{"formula": "BaHfSe3", "sg": "C2/c", "xc": "r²SCAN+rVV10", "remark": "elastically unstable", "stiffness coefficient c46 [GPa]": -2.9}
{"formula": "PrMnGe", "sg": "P4/nmm", "xc": "r²SCAN", "stiffness coefficient c11 [GPa]": 145, "stiffness coefficient c12 [GPa]": 29.7, "stiffness coefficient c13 [GPa]": 47.2, "stiffness coefficient c33 [GPa]": 125, "stiffness coefficient c44 [GPa]": 52.2, "stiffness coefficient c66 [GPa]": 61.3}
{"formula": "CoO2", "sg": "C2/m", "xc": "r²SCAN+U+rVV10", "stiffness coefficient c11 [GPa]": 360, "stiffness coefficient c12 [GPa]": 114, "stiffness coefficient c13 [GPa]": 22.9, "stiffness coefficient c22 [GPa]": 291, "stiffness coefficient c23 [GPa]": 21.7, "stiffness coefficient c33 [GPa]": 51.8}
{"formula": "La8Ni2C", "sg": "C2/m", "xc": "r²SCAN", "stiffness coefficient c46 [GPa]": 0.0}
{"formula": "LiGa(BO3)(OH)·H2O", "sg": "Cc", "xc": "r²SCAN+rVV10", "stiffness coefficient c46 [GPa]": 0.5}
{"formula": "Sc2Ni3IrSi4", "sg": "P-4m2", "xc": "r²SCAN", "stiffness coefficient c11 [GPa]": 272, "stiffness coefficient c12 [GPa]": 102, "stiffness coefficient c13 [GPa]": 142, "stiffness coefficient c33 [GPa]": 251, "stiffness coefficient c44 [GPa]": 83.5, "stiffness coefficient c66 [GPa]": 93.2}
{"formula": "Ti6ZnBi", "sg": "Pm-3", "xc": "r²SCAN", "stiffness coefficient c11 [GPa]": 188, "stiffness coefficient c12 [GPa]": 60.4, "stiffness coefficient c44 [GPa]": 44.6}
{"formula": "Mn2CrS6", "sg": "C2/m", "xc": "r²SCAN+rVV10", "stiffness coefficient c11 [GPa]": 52.0, "stiffness coefficient c12 [GPa]": 28.2, "stiffness coefficient c13 [GPa]": 45.9, "stiffness coefficient c22 [GPa]": 119, "stiffness coefficient c23 [GPa]": 30.2, "stiffness coefficient c33 [GPa]": 64.7}
{"formula": "MoSb4O12", "sg": "I4/mmm", "xc": "r²SCAN+U", "stiffness coefficient c11 [GPa]": 365, "stiffness coefficient c12 [GPa]": 78.5, "stiffness coefficient c13 [GPa]": 40.3, "stiffness coefficient c33 [GPa]": 486, "stiffness coefficient c44 [GPa]": 85.8, "stiffness coefficient c66 [GPa]": 97.7}
{"formula": "Fe2Rh4Ir3", "sg": "C2/m", "xc": "r²SCAN", "stiffness coefficient c44 [GPa]": 187, "stiffness coefficient c55 [GPa]": 135, "stiffness coefficient c66 [GPa]": 191, "stiffness coefficient c15 [GPa]": 29.0, "stiffness coefficient c25 [GPa]": 4.5, "stiffness coefficient c35 [GPa]": -44.6}
{"formula": "Ca2RhPd", "sg": "P4/mmm", "xc": "r²SCAN", "stiffness coefficient c11 [GPa]": 91.6, "stiffness coefficient c12 [GPa]": 62.6, "stiffness coefficient c13 [GPa]": 55.7, "stiffness coefficient c33 [GPa]": 93.1, "stiffness coefficient c44 [GPa]": 31.8, "stiffness coefficient c66 [GPa]": 33.9}
{"formula": "Ni6O7", "sg": "P-1", "xc": "r²SCAN+U", "stiffness coefficient c44 [GPa]": 88.7, "stiffness coefficient c55 [GPa]": 93.2, "stiffness coefficient c66 [GPa]": 95.0, "stiffness coefficient c14 [GPa]": 2.1, "stiffness coefficient c15 [GPa]": -20.1, "stiffness coefficient c16 [GPa]": 6.2}
{"formula": "GaAl4Sb5", "sg": "Imm2", "xc": "r²SCAN+rVV10", "stiffness coefficient c44 [GPa]": 41.7, "stiffness coefficient c55 [GPa]": 41.8, "stiffness coefficient c66 [GPa]": 22.8}
{"formula": "Zr6Ge2Si", "sg": "P-62m", "xc": "r²SCAN", "stiffness coefficient c11 [GPa]": 231, "stiffness coefficient c12 [GPa]": 77.4, "stiffness coefficient c13 [GPa]": 89.2, "stiffness coefficient c33 [GPa]": 185, "stiffness coefficient c44 [GPa]": 86.6}
{"formula": "Mg5Ga5Al2", "sg": "C2/m", "xc": "r²SCAN", "stiffness coefficient c11 [GPa]": 72.9, "stiffness coefficient c12 [GPa]": 50.4, "stiffness coefficient c13 [GPa]": 38.7, "stiffness coefficient c22 [GPa]": 87.0, "stiffness coefficient c23 [GPa]": 49.9, "stiffness coefficient c33 [GPa]": 77.7}
{"formula": "Sc2MgZr3", "sg": "Cmcm", "xc": "r²SCAN", "stiffness coefficient c11 [GPa]": 93.7, "stiffness coefficient c12 [GPa]": 56.4, "stiffness coefficient c13 [GPa]": 57.8, "stiffness coefficient c22 [GPa]": 87.3, "stiffness coefficient c23 [GPa]": 55.6, "stiffness coefficient c33 [GPa]": 88.9}
{"formula": "TaRu5Si4", "sg": "P4/mmm", "xc": "r²SCAN", "stiffness coefficient c11 [GPa]": 505, "stiffness coefficient c12 [GPa]": 150, "stiffness coefficient c13 [GPa]": 180, "stiffness coefficient c33 [GPa]": 456, "stiffness coefficient c44 [GPa]": 70.6, "stiffness coefficient c66 [GPa]": 74.8}
{"formula": "Zr2Pt2InBi", "sg": "I-42d", "xc": "r²SCAN", "stiffness coefficient c11 [GPa]": 204, "stiffness coefficient c12 [GPa]": 99.0, "stiffness coefficient c13 [GPa]": 97.2, "stiffness coefficient c33 [GPa]": 200, "stiffness coefficient c44 [GPa]": 63.8, "stiffness coefficient c66 [GPa]": 63.6}
{"formula": "MgHfRhPt", "sg": "F-43m", "xc": "r²SCAN", "remark": "elastically unstable", "stiffness coefficient c11 [GPa]": 126, "stiffness coefficient c12 [GPa]": 193, "stiffness coefficient c44 [GPa]": 76.8}
{"formula": "Y3Zr3Rh9Si2", "sg": "P-62m", "xc": "r²SCAN", "stiffness coefficient c11 [GPa]": 254, "stiffness coefficient c12 [GPa]": 105, "stiffness coefficient c13 [GPa]": 125, "stiffness coefficient c33 [GPa]": 269, "stiffness coefficient c44 [GPa]": 68.0}
{"formula": "Sc2HfS5", "sg": "Cmcm", "xc": "r²SCAN", "stiffness coefficient c44 [GPa]": 30.3, "stiffness coefficient c55 [GPa]": 34.8, "stiffness coefficient c66 [GPa]": 17.0}
{"formula": "Cu2HgSnTe2Se2", "sg": "C2", "xc": "r²SCAN+rVV10", "stiffness coefficient c11 [GPa]": 85.7, "stiffness coefficient c12 [GPa]": 49.2, "stiffness coefficient c13 [GPa]": 38.9, "stiffness coefficient c22 [GPa]": 73.8, "stiffness coefficient c23 [GPa]": 48.4, "stiffness coefficient c33 [GPa]": 81.6}
{"formula": "Mg2MnIn3S8", "sg": "C2/m", "xc": "r²SCAN", "stiffness coefficient c44 [GPa]": 22.1, "stiffness coefficient c55 [GPa]": 24.6, "stiffness coefficient c66 [GPa]": 29.5, "stiffness coefficient c15 [GPa]": -13.8, "stiffness coefficient c25 [GPa]": 11.6, "stiffness coefficient c35 [GPa]": -0.9}
{"formula": "TiCoPtZn", "sg": "F-43m", "xc": "r²SCAN", "stiffness coefficient c11 [GPa]": 236, "stiffness coefficient c12 [GPa]": 158, "stiffness coefficient c44 [GPa]": 112}